DFT results

crystal; space group; system; theory; remark; result
ZrTa3C4; Pmmm; neutral Ta vacancy (site 1 of 2), 32-atom cell; r²SCAN; doubtful; electronic DOS in a window of about ±0.4 eV centered on the Fermi energy 0.242 states/eV per atom
Sr2Rh3PdGe4; P-4m2, tetragonal; -; GGA-PBEsol; -; electronic DOS in a window of about ±0.4 eV centered on the Fermi energy 0.619 states/eV per atom
Ti3Pd5; P4/mmm, tetragonal; Hf-for-Ti substitution (next to 9 Pd and 5 Ti), 1-in-12 replacement; HSE; -; electronic DOS in a window of about ±0.4 eV centered on the Fermi energy 0.454 states/eV per atom
purple plague (AuAl2); -; -; vdW-DF2; -; electronic DOS in a window of about ±0.4 eV centered on the Fermi energy 0.294 states/eV per atom
Ti2Cr2AlC3; P6_3/mmc, hexagonal; -; HSE; -; "electronic DOS in a window of about ±0.4 eV centered on the Fermi energy 0.176 states/eV per atom; electron spin polarization in an energy window around EF -3.90 %; maximum atom-resolved spin moment 2.361 Bohr magnetons"
IrNi3Si4; R3, rhombohedral; neutral vacancy on the Si sublattice (next to 2 Ir, 5 Ni and 6 Si), 32-atom supercell; HSE; -; electronic DOS in a window of about ±0.4 eV centered on the Fermi energy 0.238 states/eV per atom
Sr5Zn6; Cmmm, orthorhombic; -; HSE; -; electronic DOS in a window of about ±0.4 eV centered on the Fermi energy 0.710 states/eV per atom
In3Al3N2As4; P3m1; S substituting for As (site 3 of 4), 1 in 12; r²SCAN; -; electronic DOS in a window of about ±0.4 eV centered on the Fermi energy 0.075 states/eV per atom
W2MoAl; P4_2/mmc, tetragonal; Zn-for-Al substitution, 1-in-8 replacement; r²SCAN; -; electronic DOS in a window of about ±0.4 eV centered on the Fermi energy 0.369 states/eV per atom
Y4SiSbTe2; P2/m, monoclinic; neutral vacancy on the Te sublattice (site 1 of 2), 32-atom supercell; GGA-PBEsol; -; electronic DOS in a window of about ±0.4 eV centered on the Fermi energy 0.334 states/eV per atom
Pt6Cu2Zn; Fmmm, orthorhombic; -; AM05; -; electronic DOS in a window of about ±0.4 eV centered on the Fermi energy 0.910 states/eV per atom
RuCuAl4; P4/mmm; neutral Cu-on-Ru antisite, 24-atom cell; GGA-PBEsol; -; electronic DOS in a window of about ±0.4 eV centered on the Fermi energy 0.430 states/eV per atom